DFT results

a-S36Te33Ge31
functional: r2SCAN
remark: a learned potential made the glass
εs: 14.4